formula	system	functional	remark	¹⁷O C_Q [MHz]
InGaZnO₄ in a low-density amorphous state at 5.53 g/cm³	O atom (bonded to 1 Ga and 2 Zn; 1.74 Å from the defect) at interstitial H (charge +1; as a hydroxyl; nearest metals Zn at 2.5 Å, In at 2.6 Å, Zn at 2.6 Å, Ga at 2.7 Å and Zn at 2.9 Å)	LAK on r²SCAN geometries	such values missed their lab check; a learned potential made the glass; the structure isn't a minimum in HSE06; includes a lasting rearrangement of the glass	3.33